DFT results

We ran rev-vdW-DF2 on the reaction dmbd* + O* → CH3C(CH)C(CH2)CH3* + OH* on Ru(10-11) (dmbd: 2,3-dimethylbutadiene) and found that its C-H bond length in the transition state (breaking bond) is 1.37 Å, its hydrogen-oxygen distance in the activated complex (bond being formed) is 1.36 Å, its ν_imag of the transition state (magnitude, slab frozen) is 1542 cm^-1, its transition-state net Bader charge of the adsorbate is -1.14 e and its change in forward activation energy on including zero-point energy is -0.17 eV.